* Al2GeTe (110) surface [I-42d, No. 122], 6.3 Å thick film: SCAN ionization energy 5.1 eV
* 4H-SiC [P63mc], (10-10) surface, 10.7 Å film, hydrogen-capped: DFT-LDA ionization energy 5.1 eV
* ordered CaZnSi0.5Ge0.5 (11-20) surface [P-6m2, No. 187], 4.2 Å thick film: MGGAC ionization energy 3.5 eV
* Cs2Cd2SnTe4 (010) surface [C2/m, No. 12], 9.3 Å thick film: DFT (PBEsol) ionization energy 4.0 eV
* MnPt2Se6, neutral Se-on-Pt antisite in a sheet, 27-atom cell: DFT (PBEsol) ionization energy 5.4 eV
* Cd2HgSe2Te [P3m1], (11-20) surface, 4.4 Å film: r²SCAN+D3(BJ) ionization energy 5.6 eV
* CsO3 [P21/c], (001) surface, 7.7 Å film: rVV10 (remark: doubtful: the cells may differ in a second way, such as a distortion that only some of them made, so their differences needn't come from the stated change) ionization energy 4.1 eV
* Ba2BiSbO6 [C2/m], (010) surface, 9.0 Å film: DFT-LDA ionization energy 5.0 eV